Simulation summary

| formula | space group | system | experiment | method | remark | result |
|---|---|---|---|---|---|---|
| GaAlSe2 | I4/mcm | +1.5% biaxial strain in the (001) plane | - | DFT (PBEsol) | - | strain energy 1.865 meV per atom; average in-plane stress (σxx + σyy)/2 (tensile > 0) 0.948 GPa |
| AlCuMg2S4 | I-42m | at the lattice parameters of Mg2CuAlSe4 | - | mTASK | - | electron effective mass m* 0.31 m_e |
| InMg8Pd2Pt4Zn | P2/m | - | - | hybrid DFT (HSE06) | - | heat of formation -0.74 eV/atom |
| D03 Fe3Si | - | uniaxial strain ∥ [001]: +1.2% | unstrained Fe3Si (D0_3, Fm-3m): saturation moment per atom = 1.15 μB (polycrystal, 300 K, MPMS magnetometry) | hybrid DFT (HSE06) | - | magnetic moment 1.97 μB/atom |
| AgMnS2 | P63/mmc | - | - | MACE-MPA-0 (machine-learned potential) | - | single-crystal elastic constant C44 14.25 GPa; Poisson's ratio νH in the Hill approximation 0.279; polycrystalline longitudinal elastic wave velocity vl 3.711 km s⁻¹; polycrystalline transverse sound velocity 2.054 km s⁻¹; ΘD (elastic) 258.5 K |
| NiPdHg2 | P4/mmm | - | - | AM05 | doubtful | mean carrier speed at the Fermi energy 4.706 10⁵ m/s |
| MgLaNi2Ga2 | P-3m1 | +2.4% biaxial strain in the (0001) plane | - | DFT (PBEsol) | - | DOS within ~0.2 eV of EF 0.663 states/eV per atom; average in-plane stress (σxx + σyy)/2 (tensile > 0) 4.538 GPa |
| SiGe4 | R-3m | at 1.5 GPa | - | DFT (PBEsol) | - | atomic volume 21.7 Å^3/atom |
| K2Te5 | C2/m | - | - | hybrid DFT (HSE06) | - | heat of formation -0.58 eV/atom |
| GePb3Sn2 | P3m1 | - | - | DFT (PBEsol) | - | DOS within ~0.4 eV of EF 0.279 states/eV per atom |
| Cu2SnTe3 | Imm2 | at 2 GPa | - | DFT (r2SCAN) | - | DOS within ~0.2 eV of EF 0.080 states/eV per atom; Voigt–Reuss–Hill shear modulus 23.57 GPa; polycrystalline Young's modulus (Hill) 62.67 GPa; Poisson's ratio νH in the Hill approximation 0.329; polycrystalline longitudinal elastic wave velocity vl 3.839 km s⁻¹; polycrystalline transverse sound velocity 1.937 km s⁻¹ |
| Ag5ClS2 | C2/m | - | - | mTASK | - | electron effective mass m* 0.32 m_e |